Computed values

Formula, Space group, Functional, Result
V4Rh4Pt5, I4/m, r²SCAN, theoretical band gap 0.0 eV
NdMg, Pm-3m, r²SCAN, density of electronic states at ε_F 1.08 per eV per atom
CaNiSi, C2/m, r²SCAN, density of electronic states at ε_F 0.51 per eV per atom
La6P2Te3Se, C2/m, r2SCAN+rVV10, formation energy per atom -2.0 eV/atom